amorphous InGaZnO4 (cooled at 270 K/ps), O atom (neighbours Ga at 1.85 Å (which has 2 O), Ga at 1.92 Å (5 O), In at 2.16 Å (6 O); 2.54 Å from the defect) at an O vacancy with one H 2.7 Å away (charge -1; as H on metal; the missing O was bonded to 1 In, 1 Ga and 1 Zn; the metals nearest to the vacant site are In at 1.3 Å, Ga at 1.6 Å, Zn at 2.7 Å, In at 3.1 Å and Ga at 3.4 Å) by HSE06 ΔSCF on r²SCAN geometries (remark: not checked against measurements; a learned potential made the glass; metals trap two of the electrons, and in HSE06 such forms are almost never as stable as charge +1; without the cell's charged background, about 0.2 eV higher per unit of positive charge) => core-level O 1s binding-energy shift (relative to its element's mean in the defect-free film) 0.05 eV
a-HfO2/a-InGa3Zn2O8 stack, O atom (bonded to 1 H at 0.97 Å and 1 In at 2.09 Å with an angle of 106°; bonded to the added H; 2.6 Å into the amorphous InGa3Zn2O8 from the interface) at a Ga vacancy with added 3 H (charge 0; 2.5 Å into the amorphous InGa3Zn2O8 from the interface) in a stack by r²SCAN ΔSCF on HSE06 geometries (remark: atoms' shifts narrowly missed their lab check; one small model of the interface) => core-level O 1s binding-energy shift (relative to the same atom without the defect) 0.79 eV
monoclinic Ga2O3, defect pair of Ca replacing Ga and F replacing O, charge 0, on the O site with 3 Ga at 1.84 to 1.94 Å and the Ga site with 6 O at 1.94 to 2.07 Å, atom: O with 2 Ga at 1.79 to 1.80 Å and 1 Ca at 2.15 Å, 2.1 Å from the defect by HSE06 ΔSCF on r²SCAN geometries (remark: such values missed their lab check) => core-level O 1s binding-energy shift (relative to the same site in the perfect crystal) -0.75 eV, core-level O 1s binding-energy shift (relative to the mean over O's sites in the perfect crystal) -0.62 eV
a-HfO2/a-Al2O3 stack, O atom (bonded to 3 Al at 1.74 to 2.01 Å; 4.7 Å from the defect's centre; 2.5 Å into the amorphous Al2O3 from the interface) at an O vacancy (charge 0; 0.1 Å into the amorphous Al2O3 from the interface) in a stack by r²SCAN ΔSCF on HSE06 geometries (remark: atoms' shifts narrowly missed their lab check; one small model of the interface; a lower structure may be missing) => core-level O 1s binding-energy shift (relative to the mean line inside the amorphous Al2O3 without the defect) -0.51 eV
amorphous In-Ga oxide (In:Ga = 1:5), O atom (of a hydroxyl; neighbours Ga at 1.84 Å (which has 4 O), In at 2.10 Å (6 O); H at 0.987 Å; 0.99 Å from the defect) at interstitial H (charge -1; as a hydroxyl; nearest metals Ga at 2.2 Å, In at 2.6 Å, Ga at 2.8 Å, Ga at 2.8 Å and Ga at 3.1 Å) by r²SCAN ΔSCF (remark: a learned potential made the glass; metals trap two of the electrons, and in HSE06 such forms are almost never as stable as charge +1; includes a lasting rearrangement of the glass; without the cell's charged background, about 0.2 eV higher per unit of positive charge) => core-level O 1s binding-energy shift (relative to its element's mean in the defect-free film) 0.53 eV
a-HfO2/a-InGaZn4O7 stack, O atom (bonded to 1 Zn at 1.99 Å and 3 In at 2.13 to 2.40 Å; 4.7 Å from the defect's centre; 4.4 Å into the amorphous InGaZn4O7 from the interface) at an O vacancy with added NH (charge 0; 1.2 Å into the amorphous InGaZn4O7 from the interface) in a stack by r²SCAN ΔSCF on HSE06 geometries (remark: atoms' shifts narrowly missed their lab check; one small model of the interface) => core-level O 1s binding-energy shift (relative to the same atom without the defect) 0.06 eV
amorphous In-Ga-Zn-O (In:Ga:Zn = 5:1:3), O atom (neighbours Ga at 1.86 Å (which has 4 O), In at 2.11 Å (5 O), In at 2.29 Å (5 O), In at 2.53 Å (6 O); 2.48 Å from the defect) at interstitial H (charge -1; as H on metal; nearest metals Zn at 1.7 Å, In at 1.9 Å, Zn at 2.5 Å, Ga at 2.9 Å and In at 3.2 Å) by HSE06 ΔSCF on r²SCAN geometries (remark: not checked against measurements; a learned potential made the glass; usually not the lowest form at this charge; without the cell's charged background, about 0.2 eV higher per unit of positive charge) => core-level O 1s binding-energy shift (relative to its element's mean in the defect-free film) 0.27 eV
Ru(0001) surface with a 1/4 ML p(2×2) oxygen adlayer in hcp hollow sites, O atom (in C12H9Co2O6; bonded to C, and to Ru of the surface; O-C 1.28 Å, O-surface Ru 2.11 Å) of reacted dicobalt hexacarbonyl tert-butylacetylene (split into C12H9Co2O6 (on O and Ru) and H (on Ru)), adsorbed at a surface density of 0.57 × 10¹⁴ per cm² by r²SCAN ΔSCF on r²SCAN+rVV10 geometries (remark: not checked against measurements; other products may be lower) => core-level O 1s binding-energy shift (relative to O bonded to C in gaseous CCTBA, after adding the adsorbate-free surface's work function) -3.78 eV, initial-state part of the O 1s shift (relative to O bonded to C in gaseous CCTBA, after adding the adsorbate-free surface's work function) -1.28 eV, final-state (screening) part of the O 1s shift (relative to O bonded to C in gaseous CCTBA, after adding the adsorbate-free surface's work function) -2.50 eV
α-quartz GeO2 (P3121), F on O's site next to Si on Ge's site, charge +1, atom: O with 1 Si at 1.62 Å and 1 Ge at 1.74 Å, 1.6 Å from the defect by PBEsol ΔSCF on r²SCAN geometries (remark: such values missed their lab check) => core-level O 1s binding-energy shift (relative to the perfect crystal) 0.63 eV
a-ZrO2/a-Al2O3 stack, O atom (bonded to 3 Zr at 2.06 to 2.29 Å; 3.2 Å from the defect's centre; 5.8 Å into the amorphous ZrO2 from the other interface) at an O vacancy (charge +1; spin moment 1 μB; 5.7 Å into the amorphous ZrO2 from the interface) in a stack by PBEsol ΔSCF on HSE06 geometries (remark: atoms' shifts narrowly missed their lab check; one small model of the interface; the mean of any spin-split line) => core-level O 1s binding-energy shift (relative to the same atom without the defect) 0.09 eV
amorphous In-Zn mixed oxide with a molar In-to-Zn ratio of 1:3, O atom (neighbours In at 2.11 Å (which has 5 O), In at 2.12 Å (6 O), In at 2.13 Å (3 O); 2.67 Å from the defect) at an O vacancy holding one H (charge -1; as H on metal; the missing O was bonded to 2 In and 2 Zn; nearest metals Zn at 2.1 Å, In at 2.2 Å, In at 2.3 Å, Zn at 2.8 Å and Zn at 3.0 Å) by r²SCAN ΔSCF (remark: not checked against measurements; a learned potential made the glass; it may ionize in a larger cell; metals trap two of the electrons, and in HSE06 such forms are almost never as stable as charge +1; without the cell's charged background, about 0.2 eV higher per unit of positive charge) => core-level O 1s binding-energy shift (relative to its element's mean in the defect-free film) -0.28 eV
bare h-La2O3(0001), surface O atom (bonded to H and 3 La; donating an H bond to Cl; 0.4 Å above the adsorbate-free surface's top heavy atom) beside reacted HCl (split into Cl (on La) and H (on O)), adsorbed at a surface density of 0.83 × 10¹⁴ per cm² by PBEsol ΔSCF on r²SCAN+rVV10 geometries (remark: its lab check passed, but had no case like this; the substrate's O line converged slowly; other products may be lower; a little less sure, as it converged slowly) => core-level O 1s binding-energy shift (relative to the substrate's own line) 2.29 eV